ordered Mg0.75Zn0.25O [P-43m] (at 600 K) was studied in r²SCAN, where its frequency below which heat is carried in 100 nm grains (50%) equals 146 cm-1 and its frequency below which heat is carried in 100 nm grains (90%) equals 310 cm-1.
spinel cadmium chromium selenide [Fd-3m] (at 600 K) was studied in r²SCAN, where its frequency below which heat is carried in 100 nm grains (50%) equals 49 cm-1 and its frequency below which heat is carried in 100 nm grains (90%) equals 128 cm-1.
Within r2SCAN+U, Sr3MnTi2O9 [P-3m1] (at 600 K) is found to have a frequency below which heat is carried in 100 nm grains (50%) of 176 cm-1 and a frequency below which heat is carried in 100 nm grains (90%) of 397 cm-1.
MnSnS3 [Pnma] (at 300 K) was studied in r2SCAN+rVV10, where its frequency below which heat is carried in 100 nm grains (50%) equals 86 cm-1 and its frequency below which heat is carried in 100 nm grains (90%) equals 194 cm-1.
Zn2(AsO4)(OH) [P-1] (at 300 K) was studied in r²SCAN, where its frequency below which heat is carried in 100 nm grains (50%) equals 57 cm-1 and its frequency below which heat is carried in 100 nm grains (90%) equals 172 cm-1.
MgTeO4 [P21/c] (at 300 K) was studied in r²SCAN, where its frequency below which heat is carried in 100 nm grains (50%) equals 122 cm-1 and its frequency below which heat is carried in 100 nm grains (90%) equals 277 cm-1.
Within r2SCAN+rVV10, Ba2ZnSe3 [Pnma] (at 600 K) is found to have a frequency below which heat is carried in 100 nm grains (50%) of 40 cm-1 and a frequency below which heat is carried in 100 nm grains (90%) of 95 cm-1.
La2O2(O2) [Immm] (at 300 K) was studied in r²SCAN, where its frequency below which heat is carried in 100 nm grains (50%) equals 89 cm-1 and its frequency below which heat is carried in 100 nm grains (90%) equals 323 cm-1.
NaCaAsO4 [Pnma] (at 300 K) was studied in r²SCAN, where its frequency below which heat is carried in 100 nm grains (50%) equals 74 cm-1 and its frequency below which heat is carried in 100 nm grains (90%) equals 157 cm-1.
HfNH [F-43m] (at 300 K) was studied in r²SCAN, where its frequency below which heat is carried in 100 nm grains (50%) equals 131 cm-1 and its frequency below which heat is carried in 100 nm grains (90%) equals 210 cm-1.
NiGa2CrO6 [C2/c] (at 300 K) was studied in r2SCAN+U, where its frequency below which heat is carried in 100 nm grains (50%) equals 97 cm-1 and its frequency below which heat is carried in 100 nm grains (90%) equals 231 cm-1.
δ′-dititanium nitride (at 300 K) was studied in r²SCAN, where its frequency below which heat is carried in 100 nm grains (50%) equals 151 cm-1 and its frequency below which heat is carried in 100 nm grains (90%) equals 260 cm-1.
LaOSe [Cmce] (at 600 K) was studied in r²SCAN, where its frequency below which heat is carried in 100 nm grains (50%) equals 67 cm-1 and its frequency below which heat is carried in 100 nm grains (90%) equals 331 cm-1.
Within r²SCAN, rhombohedral chromium(III) sulfide (at 600 K) is found to have a frequency below which heat is carried in 100 nm grains (50%) of 92 cm-1 and a frequency below which heat is carried in 100 nm grains (90%) of 178 cm-1.
TbPS [Pnma] (at 600 K) was studied in r²SCAN, where its frequency below which heat is carried in 100 nm grains (50%) equals 76 cm-1 and its frequency below which heat is carried in 100 nm grains (90%) equals 170 cm-1.
Within r²SCAN, SrLu2O4 (strontium lutetium oxide) [Pnma] (at 300 K) is found to have a frequency below which heat is carried in 100 nm grains (50%) of 86 cm-1 and a frequency below which heat is carried in 100 nm grains (90%) of 161 cm-1.
Within r²SCAN, LiBeBO3 [P-1] (at 600 K) is found to have a frequency below which heat is carried in 100 nm grains (50%) of 126 cm-1 and a frequency below which heat is carried in 100 nm grains (90%) of 455 cm-1.
MgPt3O6 [Cmmm] (at 300 K) was studied in r²SCAN, where its frequency below which heat is carried in 100 nm grains (50%) equals 109 cm-1 and its frequency below which heat is carried in 100 nm grains (90%) equals 248 cm-1.
Within r2SCAN+rVV10, PtS2 [R-3m] (at 300 K) is found to have a frequency below which heat is carried in 100 nm grains (50%) of 96 cm-1 and a frequency below which heat is carried in 100 nm grains (90%) of 155 cm-1.
Within r²SCAN, Y4C3 [I-43d] (at 300 K) is found to have a frequency below which heat is carried in 100 nm grains (50%) of 115 cm-1 and a frequency below which heat is carried in 100 nm grains (90%) of 219 cm-1.
Within r2SCAN+U, MgMn(CO3)2 [R-3] (at 600 K) is found to have a frequency below which heat is carried in 100 nm grains (50%) of 119 cm-1 and a frequency below which heat is carried in 100 nm grains (90%) of 271 cm-1.
Within r²SCAN, Mg2Pt3O8 [C2/m] (at 600 K) is found to have a frequency below which heat is carried in 100 nm grains (50%) of 90 cm-1 and a frequency below which heat is carried in 100 nm grains (90%) of 191 cm-1.
Within r2SCAN+U, MgCrF6 [R-3] (at 600 K) is found to have a frequency below which heat is carried in 100 nm grains (50%) of 85 cm-1 and a frequency below which heat is carried in 100 nm grains (90%) of 338 cm-1.
calcium ferrite-type MgAl2O4 [Pnma] (at 600 K) was studied in r²SCAN, where its frequency below which heat is carried in 100 nm grains (50%) equals 205 cm-1 and its frequency below which heat is carried in 100 nm grains (90%) equals 479 cm-1.
GdY15O24 [C2] (at 600 K) was studied in r²SCAN, where its frequency below which heat is carried in 100 nm grains (50%) equals 69 cm-1 and its frequency below which heat is carried in 100 nm grains (90%) equals 172 cm-1.
Sc2GeO5 [C2/c] (at 600 K) was studied in r²SCAN, where its frequency below which heat is carried in 100 nm grains (50%) equals 81 cm-1 and its frequency below which heat is carried in 100 nm grains (90%) equals 216 cm-1.
Within r2SCAN+U, Ca2MnSbO6 [P-1] (at 300 K) is found to have a frequency below which heat is carried in 100 nm grains (50%) of 90 cm-1 and a frequency below which heat is carried in 100 nm grains (90%) of 300 cm-1.
Within r²SCAN, MgZr2O5 [Cmcm] (at 300 K) is found to have a frequency below which heat is carried in 100 nm grains (50%) of 91 cm-1 and a frequency below which heat is carried in 100 nm grains (90%) of 299 cm-1.
CoHfF6 [R-3] (at 300 K) was studied in r2SCAN+U, where its frequency below which heat is carried in 100 nm grains (50%) equals 61 cm-1 and its frequency below which heat is carried in 100 nm grains (90%) equals 195 cm-1.
Within r²SCAN, Sr-åkermanite (strontium magnesium disilicate) (at 300 K) is found to have a frequency below which heat is carried in 100 nm grains (50%) of 69 cm-1 and a frequency below which heat is carried in 100 nm grains (90%) of 384 cm-1.
CuWO4 (copper tungstate) [P-1] (at 300 K) was studied in r²SCAN, where its frequency below which heat is carried in 100 nm grains (50%) equals 57 cm-1 and its frequency below which heat is carried in 100 nm grains (90%) equals 247 cm-1.
NiSO4 [P21/m] (at 600 K) was studied in r2SCAN+U+rVV10, where its frequency below which heat is carried in 100 nm grains (50%) equals 79 cm-1 and its frequency below which heat is carried in 100 nm grains (90%) equals 245 cm-1.